Simulation summary

r2SCAN predicts that trigonal SrPaMoO₆ (strontium protactinium molybdenum oxide) (space group P3̄1c) has an effective density of valence states at 300 K of 1.2e+21 per cm³, a distance to the next valence band of its spin of 0.00 eV and a distance to the valence top of the other spin of 2.52 eV.
r2SCAN predicts that hexagonal C₃Eu₄I₃LiN₆ (space group P6₃/mmc) has an effective density of valence states at 300 K of 1.5e+21 per cm³, a distance to the next valence band of its spin of 0.00 eV and a distance to the valence top of the other spin of 2.91 eV.
r²SCAN+U gives cubic Gd₂V₂O₇ (gadolinium vanadium oxide) (space group Fd3̄m) an effective density of valence states at 300 K of 1.4e+21 per cm³, a distance to the next valence band of its spin of 0.00 eV and a distance to the valence top of the other spin of 1.25 eV.
r²SCAN+U gives rhombohedral CsBe₂VF₈ (cesium beryllium vanadium fluoride) (space group R3̄) an effective density of valence states at 300 K of 2e+21 per cm³, a distance to the next valence band of its spin of 0.00 eV and a distance to the valence top of the other spin of 2.37 eV.
r²SCAN+U gives monoclinic BaMn₂O₉P₂ (space group C2) an effective density of valence states at 300 K of 4.3e+20 per cm³, a distance to the next valence band of its spin of 0.28 eV and a distance to the valence top of the other spin of 0.87 eV.
r²SCAN+U+rVV10 predicts that trigonal Cl₆HgSbV (space group P312) has an effective density of valence states at 300 K of 1.9e+20 per cm³, a distance to the next valence band of its spin of 0.13 eV and a distance to the valence top of the other spin of 0.07 eV.
r²SCAN+rVV10 gives monoclinic Br₂Cl₄K₂Np (space group C2/m) an effective density of valence states at 300 K of 8.6e+20 per cm³, a distance to the next valence band of its spin of 0.00 eV and a distance to the valence top of the other spin of 0.97 eV.
r²SCAN+U predicts that trigonal BaZnMnF₆ (barium zinc manganese fluoride) (space group P312) has an effective density of valence states at 300 K of 1.6e+21 per cm³, a distance to the next valence band of its spin of 0.00 eV and a distance to the valence top of the other spin of 2.08 eV.